an optimally tuned hybrid (PBE-based) run on TlSbSeS (P-1) finished: tuned short-range exact-exchange admixture = 23.5 %, second central moment of the Wannier function used in the tuning procedure = 3.37 Å²
an optimally tuned hybrid (PBE-based) run on GeSiTe₃ (P2₁/c) finished: tuned short-range exact-exchange admixture = 34.4 %, second central moment of the Wannier function used in the tuning procedure = 3.07 Å²
an optimally tuned hybrid (PBE-based) run on ordered Mg₀.₂₅Zn₀.₇₅Te (I4̄2m) finished: tuned short-range exact-exchange admixture = 35.9 %, second central moment of the Wannier function used in the tuning procedure = 3.40 Å²
an optimally tuned hybrid (PBE-based) run on pyrite-type MgSe₂ (Pa3̄) finished: tuned short-range exact-exchange admixture = 34.1 %, second central moment of the Wannier function used in the tuning procedure = 2.28 Å²
an optimally tuned hybrid (PBE-based) run on Cu₂HfSe₃ (Cc) finished: tuned short-range exact-exchange admixture = 24.7 %, second central moment of the Wannier function used in the tuning procedure = 3.63 Å²
an optimally tuned hybrid (PBE-based) run on TlTaBr₃Cl₃ (R3m) finished: tuned short-range exact-exchange admixture = 40.1 %, second central moment of the Wannier function used in the tuning procedure = 1.80 Å²
an optimally tuned hybrid (PBE-based) run on Zn₂TaN₃ (Cmc2₁) finished: tuned short-range exact-exchange admixture = 19.0 %, second central moment of the Wannier function used in the tuning procedure = 1.79 Å²
an optimally tuned hybrid (PBE-based) run on chalcopyrite silver gallium selenide finished: tuned short-range exact-exchange admixture = 30.9 %, second central moment of the Wannier function used in the tuning procedure = 2.45 Å²
an optimally tuned hybrid (PBE-based) run on Ruddlesden-Popper Ba2SnO4 (I4/mmm) finished: tuned short-range exact-exchange admixture = 23.2 %, second central moment of the Wannier function used in the tuning procedure = 1.51 Å²
an optimally tuned hybrid (PBE-based) run on zinc-blende InP (F-43m) finished: tuned short-range exact-exchange admixture = 21.8 %, second central moment of the Wannier function used in the tuning procedure = 3.82 Å²
an optimally tuned hybrid (PBE-based) run on Ag₂MgGeO₄ (I4̄) finished: tuned short-range exact-exchange admixture = 41.3 %, second central moment of the Wannier function used in the tuning procedure = 0.75 Å²
an optimally tuned hybrid (PBE-based) run on CuCdVO₄ (Cmcm) finished: tuned short-range exact-exchange admixture = 26.0 %, second central moment of the Wannier function used in the tuning procedure = 2.41 Å²